(101) face of alpha-cristobalite SiO₂ carrying 4.9 hydroxyls per square nanometre as single silanols, C atom (in C12H31AlN3; bonded to 2 H, N and C; C-N 1.45 Å, C-C 1.53 Å; one of 4 alike) of reacted Al(NEt2)3 (turned into C12H31AlN3 (with H from the slab, on O)), coverage 0.61 per nm² by HSE06 ΔSCF on r2SCAN+rVV10 geometries (remark: not checked against measurements; other products may be lower) -> core-level C 1s binding-energy shift (relative to C bonded to 2 H, N and C in gaseous Al(NEt2)3) 0.13 eV